Calculated properties

1. hcp Ag [P63/mmc], +2% biaxial strain in the (11-20) plane: GFN1-xTB (tight binding) (remark: without LO-TO splitting) top zone-centre optical mode 143 cm^-1